Simulation summary

* CaZrO3 with the perovskite structure, monodomain P-1 phase under 0% (110) epitaxial strain, pseudocubic axes chosen so that a ≤ b, 0 K, lattice vectors fixed: r²SCAN+rVV10 with PBEsol's Born charges and ε∞ (remark: not checked against measurements) average static permittivity ⟨ε_s⟩ 38.5, static relative permittivity along the film normal 44.1, total (electronic + ionic) dielectric constant along a 56.4, static dielectric constant along b 29.8, total (ionic + electronic) dielectric constant in the c direction 29.3
* perovskite SrTiO3 with 2 Na for Sr and 1 O vacancy in 4 formula units, lowest arrangement found, stress-free, space group Cm, pseudocubic axes a ≤ b ≤ c, single domain at 0 K and fixed strain: LDA (remark: the same calculation in r2SCAN+rVV10 missed its lab check; omits the quantum motion that keeps real SrTiO3 non-polar) average static permittivity ⟨ε_s⟩ 28.3, total (electronic + ionic) dielectric constant along a 38.8, static dielectric constant along b 23.0, total (ionic + electronic) dielectric constant in the c direction 23.0
* Ti-doped polar orthorhombic Hf0.5Zr0.5O2 (Pca2₁) with Ti on 18.8% of cation sites, zero external stress, random alloy modelled by one Hf13Zr13Ti6O64 SQS: r²SCAN+rVV10 mean strain-clamped static permittivity, electronic plus ionic 30.3, static dielectric constant for E ∥ a (long axis), clamped cell 24.0, clamped static relative permittivity along b 33.7, ε_cc(0) at fixed strain, c being the polar axis 33.2
* perovskite SrTiO3 with 1 Ba for Sr in 4 formula units, (001) film clamped to the lattice of LaNiO3, space group Cmm2, pseudocubic axes a ≤ b, single domain at 0 K and fixed strain: LDA (remark: the same calculation in r2SCAN+rVV10 missed its lab check; for one orientation of the dopants; the cell is polar, so this may be a frozen ferroelectric's response; omits the quantum motion that keeps real SrTiO3 non-polar) average static permittivity ⟨ε_s⟩ 56.9, static relative permittivity along the film normal 37.1, total (electronic + ionic) dielectric constant along a 61.9, static dielectric constant along b 71.6, total (ionic + electronic) dielectric constant in the c direction 37.1
* polar Pca2₁ ZrO2 with anion-site N at 3.12% and charge-compensating O vacancies at 1.56% of the O sites, variable-cell relaxation to zero stress, Zr32O61N2 supercell: HSE06 mean strain-clamped static permittivity, electronic plus ionic 24.6, static dielectric constant for E ∥ a (long axis), clamped cell 21.2, clamped static relative permittivity along b 25.7, ε_cc(0) at fixed strain, c being the polar axis 27.0
* superlattice of alternating (001) layers of rock-salt MgO and CaO, 3 and 1 cation planes in turn, stress-free, space group P4/mmm, pseudocubic axes a ≤ b, single domain at 0 K and fixed strain: r²SCAN+rVV10 with PBEsol's Born charges and ε∞ (remark: not checked against measurements; r2SCAN+rVV10 misses the rise in permittivity seen in real (Be,Mg)O films) average static permittivity ⟨ε_s⟩ 16.1, out-of-plane static dielectric constant 14.6, total (electronic + ionic) dielectric constant along a 16.9, static dielectric constant along b 16.9, total (ionic + electronic) dielectric constant in the c direction 14.6
* ZrO2 with the monoclinic P21/c structure and dual cation substitution by La (3.12%) and Nb (3.12%), zero external stress, random alloy modelled by one Zr30LaNbO64 SQS: r²SCAN+rVV10 mean strain-clamped static permittivity, electronic plus ionic 20.7, lowest principal static κ at fixed strain 16.7, intermediate principal value of the clamped static dielectric tensor 21.9, largest principal static ε_r at constant strain 23.6
* Ti-doped polar orthorhombic ZrO2 (Pca2₁) with Ti on 6.25% of cation sites, (111) film, +1% epitaxial strain, one Zr30Ti2O64 SQS supercell: r2SCAN (remark: not checked against measurements) mean strain-clamped static permittivity, electronic plus ionic 29.2, out-of-plane static dielectric constant at fixed strain 29.1, average high-frequency dielectric constant ε_∞ 5.11, static dielectric constant for E ∥ a (long axis), clamped cell 23.1, clamped static relative permittivity along b 31.6, ε_cc(0) at fixed strain, c being the polar axis 32.9
* monoclinic (P21/c) Hf0.75Zr0.25O2 with Sr on 6.25% of the cation sites and compensating vacancies on 3.12% of the O sites, stress-free, one quasi-random Hf23Zr7Sr2O62 cell: PBEsol mean strain-clamped static permittivity, electronic plus ionic 18.9, lowest principal static κ at fixed strain 15.9, intermediate principal value of the clamped static dielectric tensor 20.1, largest principal static ε_r at constant strain 20.9
* BaTiO3 with the perovskite structure, (110) film at +2% biaxial strain, space group Cm, pseudocubic axes a ≤ b, single domain at 0 K and fixed strain: LDA (remark: the same calculation in r2SCAN+rVV10 missed its lab check; the cell is polar, so this may be a frozen ferroelectric's response) average static permittivity ⟨ε_s⟩ 52.2, static relative permittivity along the film normal 63.8, total (electronic + ionic) dielectric constant along a 59.8, static dielectric constant along b 59.7, total (ionic + electronic) dielectric constant in the c direction 37.0
* monoclinic (P21/c) ZrO2 with S on 6.25% of the anion sites, stress-free, Zr32O60S4 cell: PBEsol mean strain-clamped static permittivity, electronic plus ionic 23.3, lowest principal static κ at fixed strain 19.2, intermediate principal value of the clamped static dielectric tensor 24.1, largest principal static ε_r at constant strain 26.6
* polar orthorhombic (Pca21) ZrO2 with Gd on 6.25% of the cation sites and compensating vacancies on 1.56% of the O sites, (111) film at +1% biaxial strain, one quasi-random Zr30Gd2O63 cell: r2SCAN (remark: not checked against measurements) mean strain-clamped static permittivity, electronic plus ionic 28.9, out-of-plane static dielectric constant at fixed strain 27.8, average high-frequency dielectric constant ε_∞ 4.95, static dielectric constant for E ∥ a (long axis), clamped cell 22.4, clamped static relative permittivity along b 29.7, ε_cc(0) at fixed strain, c being the polar axis 34.7
* O-deficient, Be-doped monoclinic ZrO2 (P21/c), 9.38% of cation sites holding Be and 4.69% of O sites empty for charge neutrality, zero external stress, random alloy modelled by one Zr29Be3O61 SQS: PBEsol mean strain-clamped static permittivity, electronic plus ionic 19.0, lowest principal static κ at fixed strain 16.7, intermediate principal value of the clamped static dielectric tensor 19.8, largest principal static ε_r at constant strain 20.5
* SrTiO3 with the perovskite structure, (110) film clamped to the lattice of SrVO3, space group Imm2, pseudocubic axes a ≤ b, single domain at 0 K and fixed strain: PBEsol (remark: the same calculation in r2SCAN+rVV10 missed its lab check; functionals disagree over twofold along one direction; functionals disagree on whether it's polar; the cell is polar, so this may be a frozen ferroelectric's response; omits the quantum motion that keeps real SrTiO3 non-polar) average static permittivity ⟨ε_s⟩ 316, static relative permittivity along the film normal 336, total (electronic + ionic) dielectric constant along a 408, static dielectric constant along b 412, total (ionic + electronic) dielectric constant in the c direction 129
* HfO2, tetragonal, S.G. P42/nmc, cation sites 12.5% Y and 12.5% Ta, zero external stress, random alloy modelled by one Hf24Y4Ta4O64 SQS: r2SCAN (remark: the same calculation in r2SCAN+rVV10 missed its lab check; the tetragonal cell is distorted, and is tetragonal only on average; functionals disagree widely) mean strain-clamped static permittivity, electronic plus ionic 66.6, lowest principal static κ at fixed strain 23.3, intermediate principal value of the clamped static dielectric tensor 48.5, largest principal static ε_r at constant strain 128.0
* tetragonal (P42/nmc) ZrO2 doped with 6.25 at.% Si (cation basis), epitaxially strained to the (111) plane of the polar phase at +3% biaxial strain, in its own lowest-energy orientation, single Zr30Si2O64 SQS: r2SCAN (remark: the same calculation in r2SCAN+rVV10 missed its lab check; the tetragonal cell is distorted, and is tetragonal only on average) mean strain-clamped static permittivity, electronic plus ionic 29.6, out-of-plane static permittivity at fixed strain, fourfold axis about 55° from the film normal 23.3, lowest principal static κ at fixed strain 21.1, intermediate principal value of the clamped static dielectric tensor 26.4, largest principal static ε_r at constant strain 41.4
* vacancy-compensated La-doped Pca2₁ ZrO2, La on 6.25% of cation sites and vacancies on 1.56% of O sites, (111) film, +1% epitaxial strain, one Zr30La2O63 SQS supercell: PBEsol (remark: not checked against measurements) mean strain-clamped static permittivity, electronic plus ionic 29.2, out-of-plane static dielectric constant at fixed strain 28.7, average high-frequency dielectric constant ε_∞ 5.46, static dielectric constant for E ∥ a (long axis), clamped cell 24.3, clamped static relative permittivity along b 30.9, ε_cc(0) at fixed strain, c being the polar axis 32.5
* P21/c monoclinic HfO2 doped with Si on 6.25% of cation sites, dopants filling adjacent cation planes in turn, planes normal to b of the polar phase, variable-cell relaxation to zero stress, Hf30Si2O64 supercell: r²SCAN+rVV10 mean strain-clamped static permittivity, electronic plus ionic 17.0, lowest principal static κ at fixed strain 14.2, intermediate principal value of the clamped static dielectric tensor 17.2, largest principal static ε_r at constant strain 19.5
* tetragonal (P42/nmc) ZrO2 with Ga on 3.12% of the cation sites and Nb on 3.12% of the cation sites, stress-free, one quasi-random Zr30GaNbO64 cell: LDA (remark: the same calculation in r2SCAN+rVV10 missed its lab check) mean strain-clamped static permittivity, electronic plus ionic 41.0, lowest principal static κ at fixed strain 20.8, intermediate principal value of the clamped static dielectric tensor 48.6, largest principal static ε_r at constant strain 53.4
* monoclinic (P21/c) ZrO2 with Gd on 12.5% and Ce on 6.25% of cation sites and compensating vacancies on 3.12% of O sites, zero external stress, random alloy modelled by one Zr26Gd4Ce2O62 SQS: r2SCAN mean strain-clamped static permittivity, electronic plus ionic 21.1, lowest principal static κ at fixed strain 18.7, intermediate principal value of the clamped static dielectric tensor 21.1, largest principal static ε_r at constant strain 23.3
* monoclinic (P21/c) ZrO2 with La on 6.25% and Ce on 3.12% of cation sites and compensating vacancies on 1.56% of O sites, zero external stress, random alloy modelled by one Zr29La2CeO63 SQS: r²SCAN+rVV10 mean strain-clamped static permittivity, electronic plus ionic 21.3, lowest principal static κ at fixed strain 17.9, intermediate principal value of the clamped static dielectric tensor 22.5, largest principal static ε_r at constant strain 23.6
* ZrO2 in the tetragonal P42/nmc structure with Y replacing 6.25% of the cations, charge-balanced by vacancies on 1.56% of the O sites, epitaxially strained to the (001) plane of the polar phase at -3% biaxial strain, in its own lowest-energy orientation, single Zr30Y2O63 SQS: r²SCAN+rVV10 (remark: this method missed its lab check) mean strain-clamped static permittivity, electronic plus ionic 33.9, static dielectric constant ε_33 along the film normal (fixed strain, 4-fold axis along the normal) 20.1, lowest principal static κ at fixed strain 20.1, intermediate principal value of the clamped static dielectric tensor 39.0, largest principal static ε_r at constant strain 42.6
* monoclinic P21/c Hf0.5Zr0.5O2 doped with 12.5% Ti on the cation sites, epitaxially strained to the (111) plane of the polar phase at 0% biaxial strain, in its own lowest-energy orientation, single Hf14Zr14Ti4O64 SQS: r2SCAN (remark: not checked against measurements; the monoclinic phase is strongly distorted) mean strain-clamped static permittivity, electronic plus ionic 29.8, strain-clamped static permittivity along the film normal, long axis at ~55° and twofold axis at ~55° to the normal, normal within its acute angle 26.0, average high-frequency dielectric constant ε_∞ 4.89, lowest principal static κ at fixed strain 18.0, intermediate principal value of the clamped static dielectric tensor 30.2, largest principal static ε_r at constant strain 41.1
* monoclinic (P21/c) ZrO2 with La on 6.25% of the cation sites and W on 3.12% of the cation sites, stress-free, one quasi-random Zr29La2WO64 cell: PBEsol mean strain-clamped static permittivity, electronic plus ionic 22.2, lowest principal static κ at fixed strain 17.8, intermediate principal value of the clamped static dielectric tensor 23.2, largest principal static ε_r at constant strain 25.6
* anatase-phase TiO2 in which zirconium replaces 2 of the titanium atoms in 8 formula units, one quasi-random arrangement, no external stress, P-1 space group, axes of the anatase parent cell with a ≤ b, single-domain fixed-cell response at 0 K: r²SCAN+rVV10 with PBEsol's Born charges and ε∞ (remark: this method missed its lab check) average static permittivity ⟨ε_s⟩ 50.8, total (electronic + ionic) dielectric constant along a 77.0, static dielectric constant along b 50.1, total (ionic + electronic) dielectric constant in the c direction 25.3
* P42/nmc-phase Hf0.5Zr0.5O2 whose cation sites are 6.25% Sc and whose anion sites are 3.12% F, zero external stress, random alloy modelled by one Hf15Zr15Sc2O62F2 SQS: PBEsol (remark: the same calculation in r2SCAN+rVV10 missed its lab check; the cell is held, and may deform if free) mean strain-clamped static permittivity, electronic plus ionic 61.0, lowest principal static κ at fixed strain 19.9, intermediate principal value of the clamped static dielectric tensor 77.0, largest principal static ε_r at constant strain 86.1
* tetragonal (P42/nmc) ZrO2 with Si on 6.25% of the cation sites, stress-free, one quasi-random Zr30Si2O64 cell: r²SCAN+rVV10 (remark: this method missed its lab check) mean strain-clamped static permittivity, electronic plus ionic 41.5, lowest principal static κ at fixed strain 20.0, intermediate principal value of the clamped static dielectric tensor 44.4, largest principal static ε_r at constant strain 60.2
* vacancy-compensated Mn-doped Pca2₁ Hf0.5Zr0.5O2, Mn on 6.25% of cation sites and vacancies on 3.12% of O sites, zero external stress, random alloy modelled by one Hf15Zr15Mn2O62 SQS: PBEsol mean strain-clamped static permittivity, electronic plus ionic 24.1, static dielectric constant for E ∥ a (long axis), clamped cell 21.0, clamped static relative permittivity along b 25.2, ε_cc(0) at fixed strain, c being the polar axis 26.0
* O-deficient, Dy-doped monoclinic ZrO2 (P21/c), 18.8% of cation sites holding Dy and 4.69% of O sites empty for charge neutrality, zero external stress, random alloy modelled by one Zr26Dy6O61 SQS: LDA mean strain-clamped static permittivity, electronic plus ionic 18.5, lowest principal static κ at fixed strain 16.4, intermediate principal value of the clamped static dielectric tensor 18.9, largest principal static ε_r at constant strain 20.2
* polar orthorhombic (Pca21) Hf0.5Zr0.5O2 with Sc on 6.25% of the cation sites and compensating vacancies on 1.56% of the O sites, (111) film at +2% biaxial strain, one quasi-random Hf15Zr15Sc2O63 cell: r²SCAN+rVV10 (remark: not checked against measurements) mean strain-clamped static permittivity, electronic plus ionic 25.7, out-of-plane static dielectric constant at fixed strain 24.1, average high-frequency dielectric constant ε_∞ 4.84, static dielectric constant for E ∥ a (long axis), clamped cell 21.1, clamped static relative permittivity along b 26.9, ε_cc(0) at fixed strain, c being the polar axis 29.1
* monoclinic P21/c ZrO2 doped with 6.25% Ce on the cation sites, epitaxially strained to the (111) plane of the polar phase at +2% biaxial strain, in its own lowest-energy orientation, single Zr30Ce2O64 SQS: r2SCAN (remark: not checked against measurements) mean strain-clamped static permittivity, electronic plus ionic 22.8, clamped out-of-plane static dielectric constant, long axis tilted ~55° and 2-fold axis ~55° from the film normal, the normal lying within the obtuse angle 23.6, average high-frequency dielectric constant ε_∞ 5.13, lowest principal static κ at fixed strain 19.4, intermediate principal value of the clamped static dielectric tensor 24.1, largest principal static ε_r at constant strain 25.0
* monoclinic (P21/c) Hf0.5Zr0.5O2 with Be on 3.12% of the cation sites and compensating vacancies on 1.56% of the O sites, clamped to the polar phase's (111) plane at -2% biaxial strain, in its own lowest orientation, one quasi-random Zr16Hf15BeO63 cell: r²SCAN+rVV10 (remark: not checked against measurements; the monoclinic phase is strongly distorted) mean strain-clamped static permittivity, electronic plus ionic 22.0, strain-clamped static permittivity along the film normal, long axis at ~55° and twofold axis at ~55° to the normal, normal within its acute angle 21.9, average high-frequency dielectric constant ε_∞ 4.68, lowest principal static κ at fixed strain 16.3, intermediate principal value of the clamped static dielectric tensor 21.6, largest principal static ε_r at constant strain 28.1